Calculated properties

Formula & Symmetry & Theory & Remark & Result \\
\hline
Cs2ZrO3 & Cmcm & r2SCAN & without LO-TO splitting & highest zone-center phonon 703 cm⁻¹ \\
Sr4CaAu2O8 & I4/mmm, No. 139 & r2SCAN & - & strongest infrared line 525 cm-1; strongest infrared line's intensity 2746 km/mol; total infrared intensity 7830 km/mol; highest polar longitudinal frequency 610 cm-1 \\